* Al6Mn3Nb2V (No. 44): HSE06 calculated density 5.807 g/cm³, ⟨dNN⟩ 2.540 angstrom, a 4.231 angstrom, lattice parameter b 12.68 angstrom, c-axis lattice parameter 6.008 angstrom, mean interatomic distance between vanadium and its 8 nearest neighbouring atoms 2.518 angstrom
* Ca2SrCl6 (P-62m), on the lattice of Ca2SrBr6: vdW-DF2 (remark: without LO-TO splitting) highest phonon wavenumber at q = 0 (without LO–TO splitting) 179 1/cm
* PPt3Sr (No. 99): PBEsol (remark: without LO-TO splitting) highest phonon wavenumber at q = 0 (without LO–TO splitting) 413 1/cm
* GaIrLaN (No. 129), in the LaPtGaN lattice: HSE03 DOS within ~0.2 eV of EF 0.309 states/eV per atom